[Ce(C2H3O2)(OH)(H2O)6]²⁺ in aqueous solution, tricapped trigonal prismatic, singlet, ligand bound by 2 carboxyl O; ligand, in any protonation state: acetate | ωB97M-V/SMD//B3LYP-D4 with no outer waters | Wiberg bond order, Ce–carboxyl O (minimum) 0.44 | largest Wiberg bond index between Ce and a carboxyl O of the ligand 0.47 | bond order between cerium and coordinated OH⁻ from Wiberg analysis 1.32 | minimum cerium–water Wiberg bond index 0.32 | maximum Ce–OH₂ Wiberg bond index 0.36